DFT results

calcium fluoride (CaF2) [Fm-3m]
functional: DFT-PBE
density: 3.10 g/cm³
cohesive energy: 5.33 eV/atom
lab value: density = 3.18 g/cm³ (natural), cohesive energy = 372.6 kcal/mol

BaCr2F7 [Imma]
functional: DFT-PBE
largest atomic moment: 2.91 μB
magnetisation: 0.49 T
size of the spin polarisation at Fermi level: 100 %
lead of parallel spins over the best other order: 21 meV per magnetic atom

Cs3NiO2(O2)2 [C2/c]
functional: r2SCAN+U
remark: the magnetic order is undecided
net magnetic moment: 0.20 μB per atom

Li3NiCu5Ge3 [P4/nmm]
functional: DFT-r2SCAN
density: 6.99 g/cm³
energy above competing phases: 24 meV/atom
cohesive energy: 3.56 eV/atom
states at Fermi level: 0.28 per eV per atom

Li2B2S5 [Fmm2]
functional: DFT-r2SCAN
density: 1.78 g/cm³
cohesive energy: 4.19 eV/atom

chlorogermane (GeH3Cl) [Cmc21]
functional: HSE06+D3
net magnetic moment: 0.00 μB per atom

RbLi3Br4 [P63mc]
functional: r2SCAN+rVV10
density: 2.91 g/cm³
energy above competing phases: 89 meV/atom
cohesive energy: 3.16 eV/atom

YCo3B [Pm-3m], no spin
functional: DFT-r2SCAN
density: 7.60 g/cm³
cohesive energy: 5.02 eV/atom
states at Fermi level: 1.213 per eV per atom